Sr₃Al₂Ge₂ (Immm) (-2.25% biaxial strain in the (100) plane, other dimensions held) was studied in DFT (PBEsol), where its average DOS within approximately ±0.2 eV of the Fermi level equals 0.303 states/eV per atom, its E(ε) − E(0) equals 9.816 meV per atom and its direction-averaged in-plane stress σip (positive for tension) equals -2.594 GPa.
Within MS-PBEl, HfCu₄Zn (F4̄3m) (-0.5% uniaxial strain along [110]) is found to have an average DOS within approximately ±0.2 eV of the Fermi level of 0.183 states/eV per atom.
Within HSE06 hybrid DFT, Co₆GaAl₅ (Cmmm) (-0.5% biaxial strain in the (001) plane) is found to have a computed band gap of 0.00 eV.
K3RbMgP2 (R3m) was studied in DFT (PBEsol), where its computed minimum direct band gap equals 0.647 eV.
Ag2CdZn3Ga2S8 (P1) (at 6 GPa) was studied in revPBE0, where its computed minimum direct band gap equals 3.720 eV.
LiAgB₂S₄ (I4̄) (+1.12% shear strain between [110] and [001]) was studied in PET-MAD-S 1.6+D3(BJ) (machine-learned potential), where its E(ε) − E(0) equals 0.277 meV per atom and its shearing stress equals 0.522 GPa.
Hf2N2Se (P-3m1) was studied in DFT (PBEsol), where its energy at which optical absorption first reaches 10 per micrometre equals 2.582 eV, its reflectance at 589 nm equals 31.23 %, its RI at 589 nm equals 3.534, its Im(ñ) at 589 nm equals 0.032, its RI at 193 nm equals 2.248 and its Im(ñ) at 193 nm equals 2.108.
Sn₂BiScSe₂S₃ (Cm) (+3.6% biaxial strain in the (001) plane, other dimensions held) was studied in WC, where its computed minimum direct band gap equals 0.729 eV.
Mg₂BeCd₃Te₆ (P3m1) (-0.5% biaxial strain in the (0001) plane) was studied in mBJ, where its harmonic average of the effective mass of holes over crystal directions equals 0.437 m0.
Within DFT (PBEsol), BaPdAs (P6̄m2) is found to have an average volume per atom of 25.3 Å3/atom.
Mn₆Si (R3̄m) was studied in r2SCAN meta-GGA (remark: doubtful), where its density equals 6.164 g/cm³, its mean nearest-neighbour distance equals 2.584 Å, its lattice parameter a equals 4.269 Å, its cell parameter along the c axis equals 18.32 Å and its average distance from the Mn site to its first coordination shell equals 2.750 Å.
Within r2SCAN meta-GGA, MgCu2ZnO4 (Pmm2) (Pmm2 order with 100% unlike pairs) is found to have a lattice parameter a of 3.743 Å, a unit cell dimension b of 4.051 Å, a cell parameter along the c axis of 5.697 Å, a density of 5.396 g/cm³ and a mean nearest-neighbour distance of 1.978 Å.